Calculated properties

We ran r2SCAN meta-GGA on Ti2Zn2N in P-3m1 and found that its K$_{0}$ is 136 GPa.

We ran r2SCAN meta-GGA on TiTaS in P4/nmm and found that its K$_{0}$ is 65 GPa.